formula & symmetry & method & crystallographic density D_x [g/cc] & energy relative to competing phases [meV/atom] & E_coh [eV/atom] \\
\hline
RuAsPo & P21/c & r2SCAN & 10.04 & -53 & 4.09 \\